| compound | symmetry | functional | result |
|---|---|---|---|
| hexagonal LaCo₂Ga₉ | P6/mmm, #191 | r2SCAN | resistivity times mean free path along worst axis 44.0 ×10⁻¹⁶ Ω m² |
| Sc2NiZn3 | R-3m | r2SCAN | resistivity times mean free path along worst axis 11.5 ×10⁻¹⁶ Ω m² |
| Rb3Tl2O4 | C2/c | r2SCAN | resistivity times mean free path along worst axis 468 ×10⁻¹⁶ Ω m² |
| tetragonal V₂WFe | P4/mmm, #123 | r2SCAN | resistivity times mean free path along worst axis 11.2 ×10⁻¹⁶ Ω m²; spin polarisation of current -21 % |
| Hf4SiC2As | P-6m2 | r2SCAN | resistivity times mean free path along worst axis 45.5 ×10⁻¹⁶ Ω m² |
| tetragonal W₄Mo₅Cr | P4/mmm, #123 | r2SCAN | resistivity times mean free path along worst axis 8.88 ×10⁻¹⁶ Ω m² |
| trigonal NiRh₂Pd₂ | P3̄m1, #164 | r2SCAN | resistivity times mean free path along worst axis 13.3 ×10⁻¹⁶ Ω m²; spin polarisation of current 10 % |
| orthorhombic Pd₃Au | Pmmn, #59 | r2SCAN | resistivity times mean free path along worst axis 14.7 ×10⁻¹⁶ Ω m²; spin polarisation of current -1 % |
| tetragonal YPt₅Sb | P4/mmm, #123 | r2SCAN | resistivity times mean free path along worst axis 51.9 ×10⁻¹⁶ Ω m² |
| HfPt12Sn3 | P4/mmm | r2SCAN | resistivity times mean free path along worst axis 51.9 ×10⁻¹⁶ Ω m² |
| orthorhombic TaMnNiPt | Pmmm, #47 | r2SCAN | resistivity times mean free path along worst axis 20.5 ×10⁻¹⁶ Ω m²; spin polarisation of current -61 % |
| Sr2CaGa | P4/mmm | r2SCAN | resistivity times mean free path along worst axis 24.8 ×10⁻¹⁶ Ω m² |
| tetragonal ScAgAs₂ | P4/nmm, #129 | r2SCAN | resistivity times mean free path along worst axis 82.9 ×10⁻¹⁶ Ω m² |
| Pd9Bi2Sb | P4/mmm | r2SCAN | resistivity times mean free path along worst axis 12.9 ×10⁻¹⁶ Ω m² |
| tetragonal Cu₂PdGeSe₄ | I4̄2m, #121 | r2SCAN | resistivity times mean free path along worst axis 27.2 ×10⁻¹⁶ Ω m² |
| MnCoSi2 | P21 | r2SCAN | resistivity times mean free path along worst axis 64.5 ×10⁻¹⁶ Ω m²; spin polarisation of current -21 % |
| rhombohedral Li₃Tl₂ | R3̄m, #166 | r2SCAN | resistivity times mean free path along worst axis 23.6 ×10⁻¹⁶ Ω m² |
| tetragonal SmNi₂As₂ | P4/nmm, #129 | r2SCAN | resistivity times mean free path along worst axis 30.6 ×10⁻¹⁶ Ω m² |
| tetragonal Hf₂Si | I4/mcm, #140 | r2SCAN | resistivity times mean free path along worst axis 31.3 ×10⁻¹⁶ Ω m² |
| LaMgRhGe2 | I-4m2 | r2SCAN | resistivity times mean free path along worst axis 22.5 ×10⁻¹⁶ Ω m² |
| tetragonal HfNi₁₅Sn₄ | P4/mmm, #123 | r2SCAN | resistivity times mean free path along worst axis 42.9 ×10⁻¹⁶ Ω m² |
| orthorhombic CaNbO₃ | Pnma, #62 | r2SCAN | resistivity times mean free path along worst axis 15.8 ×10⁻¹⁶ Ω m² |
| orthorhombic Sc₂PtSi | Amm2, #38 | r2SCAN | resistivity times mean free path along worst axis 77.6 ×10⁻¹⁶ Ω m² |
| tetragonal TiVAu | P4/nmm, #129 | r2SCAN | resistivity times mean free path along worst axis 25.2 ×10⁻¹⁶ Ω m² |
| rhombohedral Ca₂Zn₁₂Ga₅ | R3̄m, #166 | r2SCAN | resistivity times mean free path along worst axis 23.1 ×10⁻¹⁶ Ω m² |
| tetragonal ordered Ta₀.₅Nb₀.₅W | P4/mmm, #123 | r2SCAN | resistivity times mean free path along worst axis 6.98 ×10⁻¹⁶ Ω m² |
| tetragonal Ta₄Nb₄Ru | I4/mmm, #139 | r2SCAN | resistivity times mean free path along worst axis 12.0 ×10⁻¹⁶ Ω m² |
| orthorhombic Mg₃Au₄In₄ | Immm, #71 | r2SCAN | resistivity times mean free path along worst axis 13.5 ×10⁻¹⁶ Ω m² |
| orthorhombic Ti₅NbIr₆ | Immm, #71 | r2SCAN | resistivity times mean free path along worst axis 23.8 ×10⁻¹⁶ Ω m² |
| tetragonal LaPt₂CuZn | I4̄m2, #119 | r2SCAN | resistivity times mean free path along worst axis 18.5 ×10⁻¹⁶ Ω m² |
| tetragonal ScTiZn₂ | P4/mmm, #123 | r2SCAN | resistivity times mean free path along worst axis 24.2 ×10⁻¹⁶ Ω m² |
| tetragonal ScZrPd₂ | P4/mmm, #123 | r2SCAN | resistivity times mean free path along worst axis 8.11 ×10⁻¹⁶ Ω m² |